{"formula": "amorphous In-Zn oxide (In:Zn = 1:2)", "case": "O atom (bonded to 4 In; 3.76 Å from the defect) at an O vacancy holding two H (charge +2; as one H on metal and a hydroxyl; the missing O was bonded to 1 In and 3 Zn; nearest metals Zn at 1.7 Å, In at 1.9 Å, Zn at 2.2 Å, Zn at 2.7 Å and In at 3.3 Å)", "xc": "DFT (r2SCAN)", "remark": "not checked against measurements; a learned potential made the glass; without the cell's charged background, about 0.2 eV higher per unit of positive charge; with the core hole its sign may differ", "initial-state O 1s binding-energy shift (relative to its element's mean in the defect-free film) [eV]": 0.07, "initial-state O 1s binding-energy shift (relative to the same atom without the defect) [eV]": 0.12}
{"formula": "amorphous In-Ga-Zn-O (In:Ga:Zn = 1:1:2)", "case": "O atom (bonded to 2 In, 1 Ga and 1 Zn; 3.57 Å from the defect) at interstitial H (charge -1; as H on metal; nearest metals Ga at 1.7 Å, Zn at 2.2 Å, In at 2.2 Å, Zn at 2.8 Å and In at 3.1 Å)", "xc": "DFT (r2SCAN)", "remark": "not checked against measurements; a learned potential made the glass; usually not the lowest form at this charge; without the cell's charged background, about 0.2 eV higher per unit of positive charge; with the core hole its sign may differ", "initial-state O 1s binding-energy shift (relative to its element's mean in the defect-free film) [eV]": -0.33, "initial-state O 1s binding-energy shift (relative to the same atom without the defect) [eV]": -0.17}
{"formula": "amorphous In2O3", "case": "O atom (bonded to 4 In; 3.27 Å from the defect) at an O vacancy (charge 0; the missing O was bonded to 4 In; nearest metals In at 1.9 Å, In at 2.1 Å, In at 2.3 Å, In at 2.8 Å and In at 3.9 Å)", "xc": "DFT (r2SCAN)", "remark": "not checked against measurements; a learned potential made the glass; the structure isn't a minimum in HSE06; it may ionize in a larger cell; with the core hole its sign may differ", "initial-state O 1s binding-energy shift (relative to its element's mean in the defect-free film) [eV]": -0.38, "initial-state O 1s binding-energy shift (relative to the same atom without the defect) [eV]": -0.13}
{"formula": "a-Ga-Zn-O (cation ratio Ga:Zn = 1:1)", "case": "O atom (bonded to 1 Ga and 2 Zn; 3.40 Å from the defect) at an O vacancy (charge 0; the missing O was bonded to 2 Ga and 1 Zn; nearest metals Ga at 1.5 Å, Ga at 1.6 Å, Zn at 2.3 Å, Zn at 3.3 Å and Ga at 3.6 Å)", "xc": "DFT (r2SCAN)", "remark": "not checked against measurements; a learned potential made the glass; with the core hole its sign may differ", "initial-state O 1s binding-energy shift (relative to its element's mean in the defect-free film) [eV]": -0.41, "initial-state O 1s binding-energy shift (relative to the same atom without the defect) [eV]": -0.01}
{"formula": "a-In-Zn-O (cation ratio In:Zn = 1:5)", "case": "O atom (bonded to 1 In and 3 Zn; 2.61 Å from the defect) at interstitial H (charge +1; as a hydroxyl; nearest metals Zn at 2.4 Å, Zn at 2.4 Å, Zn at 2.5 Å, Zn at 2.8 Å and Zn at 2.8 Å)", "xc": "DFT (r2SCAN)", "remark": "not checked against measurements; a learned potential made the glass; without the cell's charged background, about 0.2 eV higher per unit of positive charge; with the core hole its sign may differ", "initial-state O 1s binding-energy shift (relative to its element's mean in the defect-free film) [eV]": 0.31, "initial-state O 1s binding-energy shift (relative to the same atom without the defect) [eV]": -0.01}
{"formula": "a-Ga-Zn-O (cation ratio Ga:Zn = 5:1)", "case": "O atom (bonded to 2 Ga and 1 Zn; 2.92 Å from the defect) at interstitial H (charge -1; as a hydroxyl; nearest metals Ga at 2.4 Å, Ga at 2.5 Å, Ga at 2.5 Å, Ga at 2.6 Å and Zn at 2.6 Å)", "xc": "DFT (r2SCAN)", "remark": "not checked against measurements; a learned potential made the glass; metals trap two of the electrons; includes a lasting rearrangement of the glass; without the cell's charged background, about 0.2 eV higher per unit of positive charge; with the core hole its sign may differ", "initial-state O 1s binding-energy shift (relative to its element's mean in the defect-free film) [eV]": 0.13, "initial-state O 1s binding-energy shift (relative to the same atom without the defect) [eV]": 0.12}
{"formula": "amorphous In-Ga-Zn-O (In:Ga:Zn = 5:1:6)", "case": "O atom (bonded to 1 In and 3 Zn; 3.04 Å from the defect) at an O vacancy (charge +2; the missing O was bonded to 4 Zn; nearest metals Zn at 2.5 Å, Zn at 2.6 Å, Zn at 2.6 Å, Zn at 2.9 Å and Zn at 3.0 Å)", "xc": "DFT (r2SCAN)", "remark": "not checked against measurements; a learned potential made the glass; without the cell's charged background, about 0.2 eV higher per unit of positive charge; with the core hole its sign may differ", "initial-state O 1s binding-energy shift (relative to its element's mean in the defect-free film) [eV]": 0.18, "initial-state O 1s binding-energy shift (relative to the same atom without the defect) [eV]": -0.04}
{"formula": "amorphous In-Ga-Zn-O (In:Ga:Zn = 1:4:1)", "case": "O atom (bonded to 2 Ga and 2 Zn; 2.82 Å from the defect) at an O vacancy (charge 0; the missing O was bonded to 2 Ga and 1 Zn; nearest metals Ga at 1.5 Å, Ga at 1.6 Å, Zn at 2.2 Å, Zn at 3.6 Å and Zn at 3.6 Å)", "xc": "DFT (r2SCAN)", "remark": "not checked against measurements; a learned potential made the glass; with the core hole its sign may differ", "initial-state O 1s binding-energy shift (relative to its element's mean in the defect-free film) [eV]": 0.38, "initial-state O 1s binding-energy shift (relative to the same atom without the defect) [eV]": 0.31}
{"formula": "a-In-Zn-O (cation ratio In:Zn = 5:1)", "case": "O atom (bonded to 4 In; 3.45 Å from the defect) at an O vacancy (charge +2; the missing O was bonded to 4 In; nearest metals In at 2.1 Å, In at 2.4 Å, In at 2.6 Å, In at 3.1 Å and In at 3.1 Å)", "xc": "DFT (r2SCAN)", "remark": "not checked against measurements; a learned potential made the glass; without the cell's charged background, about 0.2 eV higher per unit of positive charge; with the core hole its sign may differ", "initial-state O 1s binding-energy shift (relative to its element's mean in the defect-free film) [eV]": -0.14, "initial-state O 1s binding-energy shift (relative to the same atom without the defect) [eV]": 0.05}
{"formula": "amorphous In-Ga-Zn-O (In:Ga:Zn = 4:2:3)", "case": "O atom (bonded to 2 In and 1 Ga; 2.45 Å from the defect) at an O vacancy holding one H (charge -1; as H on metal; the missing O was bonded to 2 In and 1 Ga; nearest metals In at 1.8 Å, In at 1.8 Å, Ga at 2.1 Å, In at 3.1 Å and Ga at 3.2 Å)", "xc": "DFT (r2SCAN)", "remark": "not checked against measurements; a learned potential made the glass; it may ionize in a larger cell; metals trap two of the electrons, and in HSE06 such forms are almost never as stable as charge +1; without the cell's charged background, about 0.2 eV higher per unit of positive charge; with the core hole its sign may differ", "initial-state O 1s binding-energy shift (relative to its element's mean in the defect-free film) [eV]": 0.09, "initial-state O 1s binding-energy shift (relative to the same atom without the defect) [eV]": -0.17}
{"formula": "a-Ga-Zn-O (cation ratio Ga:Zn = 1:5)", "case": "O atom (neighbours Ga at 1.85 Å (which has 3 O), Zn at 2.00 Å (4 O), Zn at 2.02 Å (4 O), Zn at 2.30 Å (4 O); 2.56 Å from the defect) at an O vacancy holding one H (charge +1; as H on metal; the missing O was bonded to 1 Ga and 3 Zn; nearest metals Ga at 1.7 Å, Zn at 2.0 Å, Zn at 2.3 Å, Zn at 2.4 Å and Zn at 3.4 Å)", "xc": "DFT (r2SCAN)", "remark": "not checked against measurements; a learned potential made the glass; without the cell's charged background, about 0.2 eV higher per unit of positive charge; with the core hole its sign may differ", "initial-state O 1s binding-energy shift (relative to its element's mean in the defect-free film) [eV]": 0.56, "initial-state O 1s binding-energy shift (relative to the same atom without the defect) [eV]": 0.92}
{"formula": "amorphous In-Ga-Zn-O (In:Ga:Zn = 1:2:1)", "case": "O atom (bonded to 2 In, 1 Ga and 1 Zn; to 1 In, 1 Ga and 1 Zn without the defect; 3.73 Å from the defect) at interstitial H (charge -1; as a hydroxyl; nearest metals In at 2.5 Å, Zn at 2.6 Å, In at 2.7 Å, In at 2.7 Å and Zn at 2.8 Å)", "xc": "DFT (r2SCAN)", "remark": "not checked against measurements; a learned potential made the glass; it may ionize in a larger cell; metals trap two of the electrons, and in HSE06 such forms are almost never as stable as charge +1; includes a lasting rearrangement of the glass; without the cell's charged background, about 0.2 eV higher per unit of positive charge; with the core hole its sign may differ", "initial-state O 1s binding-energy shift (relative to its element's mean in the defect-free film) [eV]": 0.30, "initial-state O 1s binding-energy shift (relative to the same atom without the defect) [eV]": 0.46}